First-principles data

| Formula | Space group | Method | Result |
|---|---|---|---|
| In3Ti10Sb3 | P-62m, #189 | DFT-r2SCAN | width of hyperbolic range 0.00 eV; mean interband ε2 from 800 to 2500 nm 35 |
| Nb2TaS6 | C2/m, #12 | r2SCAN+rVV10 | absorption of a small sphere in water (400 to 700 nm) 20 μm²/μm³; absorption of a small sphere in water (700 to 1350 nm) 6.2 μm²/μm³ |
| AuYBaTe3 | Pnma, #62 | r2SCAN+rVV10 | energy of formation -1.45 eV/atom |
| GaInMgSe4 | I-4, #82 | r2SCAN+rVV10 | mean Bader charge (Mg) 1.64 e; mean Bader charge (In) 1.14 e; mean Bader charge (Ga) 1.08 e; mean Bader charge (Se) -0.97 e |
| ZnCo4Ti | F-43m, #216 | DFT-r2SCAN | unscreened plasma energy of free electrons 3.98 eV; lowest plasmon 13.64 eV; plasmonic quality −ε1/ε2 at 633 nm 0.20; sunlight absorbed by an opaque piece 36 %; daylight through a 10 nm film 20 %; mean interband ε2 from 800 to 2500 nm 56 |
| Ti3Na2Cl8 | C2/m, #12 | r2SCAN+U | field gradient Vzz (Na) -0.46 ×10²¹ V/m²; field gradient's asymmetry (Na) 0.13; quadrupole coupling size (Na) 1.16 MHz; highest NQR line (Na) 0.583 MHz |
| PbSiF6 | R-3m | DFT-r2SCAN | energy above hull 0.0 meV/atom; cohesive energy 4.75 eV/atom; density 6.01 g/cm³; formation energy with spin-orbit coupling -3.102 eV/atom |
| AlMn2C | R3m, #160 | DFT-r2SCAN | electrons per atom (filled shells, Mn 3d) 5.7; band centre from the Fermi level (filled shells, Mn 3d) -2.74 eV; electrons per atom (filled shells, Al 3p) 2.4; band centre from the Fermi level (filled shells, Al 3p) -3.88 eV; electrons per atom (filled shells, C 2p) 3.4; band centre from the Fermi level (filled shells, C 2p) -5.29 eV |
| C7H3AgN2O6 | P2_1/c, #14 | r2SCAN+rVV10 | mean electron mass 2.80 m_e |
| Ta2Co2AlSb | I-42d | DFT-r2SCAN | gap slope with pressure 2.4 meV/GPa; calculated gap slope with log volume -0.44 eV; calculated least direct gap slope with log volume -0.44 eV; hydrostatic bulk modulus 184 GPa |
| GaPd3Ca2Si4 | P-4m2, #115 | DFT-r2SCAN | states at the Fermi level per eV per atom of its element (Ca 3d) 0.28; states at the Fermi level per eV per atom of its element (Pd 4d) 0.21; states at the Fermi level per eV per atom of its element (Ga 4s) 0.025; states at the Fermi level per eV per atom of its element (Ga 4p) 0.16; states at the Fermi level per eV per atom of its element (Si 3p) 0.41 |
| ordered Ga1.75Al0.25O3 | P-1, #2 | DFT-r2SCAN | gap slope with pressure 43.8 meV/GPa; calculated gap slope with log volume -8.06 eV; hydrostatic bulk modulus 184 GPa |